formula, space group, case, method, remark, result, measured
Mg2CdTe3, Cc, -, HSE06+D3, -, formation energy -0.80 eV/atom, -
Al2VO5, Cmcm, -, r2SCAN, the magnetic order is undecided, magnetic moment 0.12 μB/atom, -
pyrochlore Y2Ge2O7, -, -, G0W0@r2SCAN, -, "theoretical excess of the least direct gap over the band gap by G0W0, before the exciton 0.17 eV", -
orthorhombic Sc2W3O12, -, -, HSE06, -, theoretical least direct gap 5.87 eV, -
Hf15TaO32, P1, -, r2SCAN, -, bulk modulus 217 GPa, -
SrB2S4, P21/c, -, HSE06, -, theoretical band gap 3.79 eV, -
Ba3W2O9, R-3m, -, DD-r2SCANH with spin-orbit coupling, -, theoretical band gap 4.88 eV, -
GdNbO4, C2/c, (010) surface, r2SCAN, -, semilocal electron affinity 3.43 eV; semilocal ionisation energy 7.56 eV, -
Cs3BAs2, C2/c, -, r2SCAN, -, shear modulus 6 GPa; Young's modulus 17 GPa, -
BiAl(BO3)2, R-3, -, r2SCAN, -, density 5.76 g/cm³; energy above competing phases 3 meV/atom; cohesive energy 6.01 eV/atom, -
orthorhombic perovskite BaTiO3, -, (010) surface, the study of adsorption in HSE06+D4 (starting from r2SCAN's structures), -, adsorption energy of O by HSE06+D4 2.88 eV, -
Y3Ni2Zn9, Immm, -, r2SCAN, -, theoretical band gap 0.00 eV, -
Al2Ge2O7, C2/c, -, r2SCAN, -, elongation of the equilibrium shape 1.141; flatness of the equilibrium shape 1.07; share of the equilibrium shape on its main form of face 36 %; mean surface energy of the equilibrium shape 1.33 J/m²; formation energy of a 5 nm particle -2.352 eV per atom; sphericity of the equilibrium shape 0.92, -
zinc-blende GeSi, F-43m, -, r2SCAN+rVV10, -, formation energy 0.01 eV/atom, -
Na2O2·8H2O, C2/c, -, GW (G0W0@r2SCAN), -, theoretical band gap 7.40 eV, -
Ho, P-6m2, no spin, r2SCAN, -, density 8.57 g/cm³; states at Fermi level 1.554 per eV per atom, "Ho (hcp, P63/mmc): density 8.795 g/cm³"
CaNd5In3, P-62m, (10-10) surface, r2SCAN, "on the CaNdIn side of (10−10), with the saddle 0.76 eV below the gas", barrier to splitting gaseous H2O in r2SCAN 0.00 eV, -
MnGa2F6, C2/c, -, r2SCAN, -, volume 14.9 Å³/atom, -
NH4ScAs2O7, P21/c, -, HSE06, -, formation energy -1.49 eV/atom, -
Tl2Mn2O7, Fd-3m, -, HSE06, -, theoretical band gap 1.14 eV, "optical gap 1.6 eV (pyrochlore, 295 K, approximate, from onset of optical conductivity, reflectivity Kramers-Kronig analysis)"
Cu4Al4MoO4(SO4)7, Cm, -, DD-r2SCANH with spin-orbit coupling, -, theoretical band gap 5.29 eV, -
V2AuC, P63/mmc, -, r2SCAN, -, magnetic moment 0.00 μB/atom, -
LaIr4B4, P42/n, (100) surface, the study of adsorption in HSE06+D4 (starting from r2SCAN's structures), -, adsorption energy of H by HSE06+D4 -0.48 eV; adsorption energy of S by HSE06+D4 -1.56 eV; adsorption energy of H less that of S by HSE06+D4 1.08 eV, -
Al2VO4, Imma, -, the spin-polarised Bethe-Salpeter equation (on G0W0's levels from HSE06), -, energy of the lowest d-d exciton by the Bethe-Salpeter equation 1.57 eV, -